Computed values

| crystal | space group | system | functional | remark | result |
|---|---|---|---|---|---|
| Al1 Ir1 | Pm-3m | niobium substituting for aluminum | PBEsol on r2SCAN geometries | not checked against measurements; may not be converged with the cell's size | solution energy (against bulk Nb and bulk Al) 2.19 eV |
| NbC | Fm-3m | interstitial V | optB86b-vdW on r2SCAN geometries | not checked against measurements | solution energy (against bulk V) 6.32 eV |
| Pt interstitial in a-HfO₂ | - | charge +2, Fermi level at the gap centre, ⟨lowest-energy site⟩ averaged over the simulation cells | r2SCAN+rVV10 on r2SCAN geometries | not checked against measurements; a learned potential made the glass; the glass settled further in some cells | solution energy (against bulk Pt) 2.62 eV; solution energy (against a free Pt atom) -3.49 eV |
| N5 Ta4 | I4/m | tin interstitial defect | optB86b-vdW on r2SCAN geometries | not checked against measurements | solution energy (against bulk Sn) 5.34 eV |
| Al2 Pt1 | Fm-3m | gold substituting for platinum | optB86b-vdW on r2SCAN geometries | not checked against measurements | solution energy (against bulk Au and bulk Pt) 1.25 eV |
| Ni interstitial in a-As₂Se₃ | - | q = 0, ensemble mean over amorphous models, lowest-energy site in each | DD-PBE0 on r2SCAN geometries | not checked against measurements; a learned potential made the glass; the guest binds to a flaw of the glass in some cells | solution energy (against a free Ni atom) -4.34 eV |
| Rh interstitial in a-Y₂Si₂O₇ | - | q = 0, ensemble mean over amorphous models, lowest-energy site in each | DD-PBE0 on r2SCAN geometries | not checked against measurements; a learned potential made the glass | solution energy (against a free Rh atom) -1.43 eV |
| Mo3 Si1 | Pm-3n | S at a vacancy trap on the Si sublattice, S coordinated by 12 Mo, vacancy formation energy included, S from H₂S releasing H₂, removed Si referenced to elemental Si | PBEsol on rescaled r2SCAN geometries | not checked against measurements | solution energy (without zero-point energy) 2.50 eV; solution energy (with zero-point energy from r2SCAN) 2.40 eV |
| Ni3 Si1 | Pm-3m | sodium substituting for nickel, element-rich limits at μi = μi(pure element) or where a vacancy formation energy reaches zero, other compounds neglected | PBEsol on r2SCAN geometries | not checked against measurements | solution energy (Ni-rich, Na from bulk Na) 3.20 eV; solution energy (Si-rich, Na from bulk Na) 2.50 eV |
| amorphous silicon oxycarbide with 9% C and without H, containing one interstitial Sn atom | - | charge +2, Fermi level at the gap centre, ⟨lowest-energy site⟩ averaged over the simulation cells | r2SCAN+rVV10 on r2SCAN geometries | not checked against measurements; the glass is a bond-switching model | solution energy (against bulk Sn) 2.18 eV; solution energy (against a free Sn atom) -1.21 eV |
| Al3 Ru2 | I4/mmm | chromium substituting for ruthenium | RPBE on r2SCAN geometries | not checked against measurements | solution energy (against bulk Cr and bulk Ru) 1.35 eV |
| Si2 Ti1 | Fddd | vanadium interstitial defect | PBEsol on r2SCAN geometries | not checked against measurements | solution energy (against bulk V) 2.74 eV |
| Nb2N | P-31m | Au on Nb's site, rich limits set by the pure elements or spontaneous vacancies, ignoring other compounds | RPBE on r2SCAN geometries | not checked against measurements | solution energy (Nb-rich, Au from bulk Au) 3.09 eV; solution energy (N-rich, Au from bulk Au) 1.88 eV |
| Si2 W1 | I4/mmm | iron substituting for tungsten, element-rich limits at μi = μi(pure element) or where a vacancy formation energy reaches zero, other compounds neglected | RPBE on r2SCAN geometries | not checked against measurements; may not be converged with the cell's size | solution energy (W-rich, Fe from bulk Fe) 0.93 eV; solution energy (Si-rich, Fe from bulk Fe) 0.02 eV |
| Pt interstitial in a-Ti₄₇N₃₃O₂₀ | - | inserted into the largest voids, then relaxed, average over sites | PBEsol on r2SCAN geometries | not checked against measurements; a learned potential made the glass; the glass settled further at some sites | solution energy (against bulk Pt) 0.56 eV |
| Si1 Ti1 | Pnma | yttrium substituting for titanium, element-rich limits at μi = μi(pure element) or where a vacancy formation energy reaches zero, other compounds neglected | PBEsol on r2SCAN geometries | not checked against measurements | solution energy (Ti-rich, Y from bulk Y) 1.11 eV; solution energy (Si-rich, Y from bulk Y) -0.60 eV |
| an extra Na atom in amorphous Ru70Ta30 | - | relaxed from the largest voids, mean over sites | RPBE on r2SCAN geometries | not checked against measurements; a learned potential made the glass | solution energy (against bulk Na) 2.73 eV |
| Ta4N3 | I4/mmm | Ti on Ta's site, vacancy-ordered rock-salt structure, the lowest of the inequivalent sites | r²SCAN | not checked against measurements; the ideal crystal is unstable in this method | solution energy (against bulk Ti and bulk Ta) -1.49 eV |
| Al3 Nb1 | I4/mmm | S at a vacancy trap on the Nb sublattice, S adjacent to 8 Al, relative to the defect-free crystal and gas-phase S₂, pure Nb as reservoir for the removed Nb | RPBE on rescaled r2SCAN geometries | not checked against measurements | solution energy (without zero-point energy) 1.67 eV; solution energy (with zero-point energy from r2SCAN) 1.70 eV |
| N1 Nb1 | P-6m2 | gold interstitial defect | r²SCAN | not checked against measurements; it pushes an atom of N off its site | solution energy (against bulk Au) 13.21 eV |
| B2 Ta1 | P6/mmm | indium substituting for tantalum | r²SCAN | not checked against measurements; the ideal crystal is unstable in this method | solution energy (against bulk In and bulk Ta) 5.45 eV |
| Ni1 Si2 | Fm-3m | hydrogen interstitial defect, H at its most stable position, relative to H₂ gas | PBEsol on rescaled r2SCAN geometries | not checked against measurements | solution energy (without zero-point energy) 1.27 eV; solution energy (with zero-point energy from r2SCAN) 1.28 eV |
| V2N | P-31m | interstitial Ir | PBEsol on r2SCAN geometries | not checked against measurements | solution energy (against bulk Ir) 4.78 eV |
| Nb1 Si2 | P6₂22 | beryllium substituting for niobium | RPBE on r2SCAN geometries | not checked against measurements | solution energy (against bulk Be and bulk Nb) 3.59 eV |
| Al1 C1 Ta2 | P6₃/mmc | cadmium substituting for tantalum | r²SCAN | not checked against measurements | solution energy (against bulk Cd and bulk Ta) 3.36 eV |
| B2 Ti1 | P6/mmm | platinum substituting for titanium, element-rich limits at μi = μi(pure element) or where a vacancy formation energy reaches zero, other compounds neglected | r²SCAN | not checked against measurements; may not be converged with the cell's size | solution energy (Ti-rich, Pt from bulk Pt) 6.12 eV; solution energy (B-rich, Pt from bulk Pt) 2.75 eV |
| Ni1 Si1 | Pnma | potassium substituting for nickel | PBEsol on r2SCAN geometries | not checked against measurements | solution energy (against bulk K and bulk Ni) 7.34 eV |
| Rh1 Si1 | Pnma | lithium substituting for rhodium, element-rich limits at μi = μi(pure element) or where a vacancy formation energy reaches zero, other compounds neglected | PBEsol on r2SCAN geometries | not checked against measurements | solution energy (Rh-rich, Li from bulk Li) 1.65 eV; solution energy (Si-rich, Li from bulk Li) -0.12 eV |
| MoSi2 | I4/mmm | interstitial Pd | RPBE on r2SCAN geometries | not checked against measurements; may not be converged with the cell's size | solution energy (against bulk Pd) 3.89 eV |
| interstitial Sn in amorphous SiBCN containing 8% H | - | charge +4, Fermi level at the gap centre, ⟨lowest-energy site⟩ averaged over the simulation cells | r2SCAN+rVV10 on r2SCAN geometries | not checked against measurements; the glass is a bond-switching model; the guest binds to a flaw of the glass in some cells; the glass settled further in some cells | solution energy (against bulk Sn) 4.97 eV; solution energy (against a free Sn atom) 1.58 eV |
| Ti interstitial in a-Al₃O₃N | - | q = 0, ensemble mean over amorphous models, lowest-energy site in each | HSE06 on r2SCAN geometries | not checked against measurements; a learned potential made the glass | solution energy (against a free Ti atom) -2.50 eV |
| extra calcium atom in phosphosilicate glass with a 1:8 P-to-Si ratio | - | charge +1, Fermi level at the gap centre, ⟨lowest-energy site⟩ averaged over the simulation cells | r2SCAN+rVV10 on r2SCAN geometries | not checked against measurements; the glass is a bond-switching model; charge or spin leaves the guest in some cells | solution energy (against bulk Ca) -1.81 eV; solution energy (against a free Ca atom) -4.04 eV |